r2SCAN predicts that nitrogen grain-boundary diffusion along the CSL Σ5 (310)[001] symmetric tilt boundary in face-centred cubic rhodium (remark: this method missed its lab check) has an activation energy for diffusion along [001] (including any defect formation energy) of 0.55 eV, an activation energy for diffusion along [1-30] (including any defect formation energy) of 0.96 eV, a change in diffusion activation energy from bulk to boundary (direction of lowest activation energy) of -0.68 eV and an activation energy in the easiest direction minus the bulk value, plus the segregation energy of -2.02 eV.